How well do first-principles methods describe Hg3Li (P63/mmc)?

Lattice constant c
- calculated, DFT (PBE): 4.795 Å
- calculated, r2SCAN meta-GGA: 4.783 Å
- calculated, DFT-LDA: 4.664 Å
- calculated, DFT (PBEsol): 4.782 Å
- measured: 4.8 Å
- measured: 4.79 Å (Ni3Sn type)

Lattice constant a
- calculated, DFT (PBE): 6.589 Å
- calculated, DFT-LDA: 6.151 Å
- calculated, r2SCAN meta-GGA: 6.457 Å
- calculated, DFT (PBEsol): 6.243 Å
- measured: 6.253 Å (Ni3Sn type, hexagonal)